Q: What does DFT-PBEsol give for B2 RuSc?
A: The λ$_{ep}$ is 0.425 and the electron mean free path (EMFP) at 300 K is 9.414 nm.

Task: estimate the DFT-PBEsol result for AgBaAs (P6$_3$/mmc).
Answer: c$_{44}$ 29.47 GPa, Poisson's ratio ν$_H$ in the Hill approximation 0.244, polycrystalline longitudinal sound velocity 3.775 km s⁻¹, transverse sound velocity v$_t$ of the polycrystalline aggregate 2.197 km s⁻¹ and Debye temperature Θ$_D$ from the average sound velocity 242.8 K